DFT results

Calculations on a neutral Na vacancy in Na2FeSe2 in Ibam (30-atom cell, from the pure elements) with vdW-DF2 (remark: not the ground state; doubtful: it includes the strain energy of another functional's geometry) yield an E_f of 2.0 eV.